Calculated properties

Within dielectric-dependent range-separated hybrid r2SCAN, H interstitial impurity inside a free-standing trigonal-prismatic (2H) MoS2 monolayer (remark: depends on the cell's size; the same atoms are lower as another defect; such values missed their lab check) is found to have a (-/0) CTL above the VBM of 2.64 eV, a (-/0) CTL below the CBM of 0.11 eV and an ε(0/-1) vs. vacuum of -4.02 eV.